DFT results

Formula  Space group  System  Theory  Remark  Result
the reaction MoOCl3* → MoCl3* + O* on Mo(110) precovered with 10.7 CO per nm²  -  1.12 nm² cell  RPBE//rev-vdW-DF2  an adsorbed state may be short-lived; it may split as it lands; the saddle has no imaginary mode on a rigid slab; an earlier saddle may be higher; the reactant is unbound in this method, so this means little  activation energy from the adsorbed reactant 0.19 eV
reaction Co(iPr-amd)2* → Co(iPr-amd)* + iPr-amd* on Si-terminated CoSi2(111) precovered with 6.1 H per nm²  -  1.49 nm² cell, iPr-amd: N,N'-diisopropylacetamidinate  harmonic transition-state theory on r2SCAN+rVV10//rev-vdW-DF2  the same calculation in rev-vdW-DF2 missed its lab check on clean surfaces' barriers; the barrier may be far too high, as the path may not begin at the reactant's lowest pose; a lower path may have been missed; may be too fast, as any rise to the separated fragments isn't counted; may be bound too weakly, as this method favours another spin  log10 of the rate constant of the forward reaction in s⁻¹ at 200 °C 2.1; log10 of the rate constant of the forward reaction in s⁻¹ at 300 °C 3.8; log10 of the rate constant of the forward reaction in s⁻¹ at 400 °C 4.9
regular Si-N bond close to the interface between nitrided SiO2 and polar-face 4H-SiC  -  1.2 Å into the 4H-SiC from interface 2, the C face, (000-1), of 4H-SiC against nitrided SiO2, total charge 0, reaction: among the atoms of Si-N + H2O, a step that breaks O-H and forms N-H and Si-O  r2SCAN+rVV10  one path at one site in one model; a more direct path may be much lower; not checked against measurements  apparent activation energy relative to the separated neutral site and gas-phase H2O 1.13 eV
Mg3Pt intermetallic  P63cm  DFT-r2SCAN optimised crystal structure  HSE06 + Boltzmann transport with a constant relaxation time  the same calculation in r2SCAN missed its lab check on Hall coefficients for a constant mean free path; may not be converged  low-field ordinary Hall constant at 295 K for a field applied along the a direction (positive if hole-like) 3.31 ×10⁻¹⁰ m³/C; low-field ordinary Hall coeff. (295 K, B ∥ c, n-type negative) 0.366 ×10⁻¹⁰ m³/C; direction-averaged ordinary low-field Hall coefficient RH at 295 K (negative for electrons) 2.33 ×10⁻¹⁰ m³/C
Cl on O's site in amorphous Ga-Zn oxide (Ga:Zn = 1:1)  -  at an O site originally bonded to Ga at 1.85 Å, Ga at 1.89 Å, Zn at 1.97 Å, Fermi level at the conduction band minimum, against ½Cl2 and ½O2  DFT (r2SCAN)  a learned potential made the glass; not checked against measurements; one site in one model  E_form, charge state +1 1.95 eV
amorphous In-Ga-Zn-O (In:Ga:Zn = 10:1:1)  -  O atom (bonded to 3 In; 3.52 Å from the defect) at an O vacancy with one H 3.1 Å away (charge -1; as H on metal; the missing O was bonded to 4 In; the metals nearest to the vacant site are In at 1.7 Å, In at 1.9 Å, In at 2.2 Å, In at 3.1 Å and In at 3.7 Å)  DFT (r2SCAN)  such values missed their lab check; a learned potential made the glass; it may ionize in a larger cell; metals trap two of the electrons, and in HSE06 such forms are almost never as stable as charge +1  ¹⁷O QCC (C_Q) 4.53 MHz; quadrupolar asymmetry parameter ηQ 0.50
ScCl2(NiPr2)⁻(g) → ScCl(NiPr2)(g) + Cl⁻(g)  -  -  ωB97M-V//ωB97X-D3(BJ)  not checked against measurements  ΔE_diss(0 K) 2.79 eV
wurtzite ZnS alloyed with Mg at 25% of the cation sites  -  fully relaxed, single Zn36Mg12S48 SQS  r2SCAN+rVV10  -  volume per cation 40.26 Å3; c-to-a ratio 1.634; mean wurtzite internal parameter u 0.3754